First-principles data

With MS-B86bl, we obtain for Pb₄Cd₃TeS₂Se₄ in Cm (remark: doubtful: it includes the strain energy of another functional's geometry) a mixing energy relative to Pb₄Cd₃S₃Se₄ and Pb₄Cd₃Te₃Se₄ in the Cm structure of -3.559 meV atom⁻¹.